DFT results

La2Co3PtAs4 in P-4m2, neutral La-on-Co antisite (4-fold site), 30-atom cell, from the pure elements
functional: DFT (PBEsol)
ΔEf: 0.50 eV